DFT results

1. rhombohedral CsPbF$_{3}$: DFT (r2SCAN) largest coupling of a longitudinal thickness vibration 12.4 %, largest longitudinal piezoelectric stress coefficient 0.90 C/m², largest transverse coefficient e31,f of a clamped film 1.08 C/m², largest harvesting figure e31,f²/ε 8.0 GPa, hydrostatic piezoelectric coefficient 8.7 pC/N, least principal strain coefficient in a field along the polar axis -9.5 pC/N
2. tetragonal Ti$_{2}$W$_{3}$Ni (P4/mmm): phonons alone in PBEsol, at 300 K mean free path of electrons at 300 K 6.5 nm
3. 1T-HfTe$_{2}$: r2SCAN+rVV10 energy of formation -0.98 eV per atom
4. orthorhombic YPb$_{2}$ (Cmcm): DFT (r2SCAN) net moment 0.00 μB per atom
5. TlBiO2 (P2): HSE06 with spin-orbit coupling Rashba coefficient of the conduction edge in HSE06 0.72 eV Å, share of the conduction edge's spins on one axis in HSE06 99 %, overall share of the conduction edge's spins on one axis in HSE06 99 %, valley splitting of the valence edge in HSE06 0.000 meV, excess of the least direct gap over the band gap with spin-orbit coupling in HSE06 0.17 eV
6. orthorhombic ZnAl$_{2}$As$_{4}$ (Pna2$_{1}$): DFT (r2SCAN) volume 23.2 Å³ per atom
7. monoclinic AgMoO$_{2}$(AsO$_{4}$) (P2$_{1}$/c): r2SCAN with independent particles and HSE06's gap, at 589 nm birefringence at 589 nm, if that lies below the direct gap 0.235, refractive index at 589 nm, if that lies below the direct gap 2.18
8. orthorhombic YRhGa$_{2}$ (Cmcm): r2SCAN+rVV10 energy of formation -0.86 eV per atom